DFT (r2SCAN) run on V2AlC (space group P63/mmc), Nb migration by the vacancy mechanism, on Al's site, paired with a vacancy of Al finished: magnetic moment of Nb at the transition state = 0 Bohr magnetons, relaxation volume at the saddle point = 2.2 Å³, nearest niobium-vanadium distance at the transition state = 2.47 Å, nearest niobium-aluminum distance at the transition state = 2.58 Å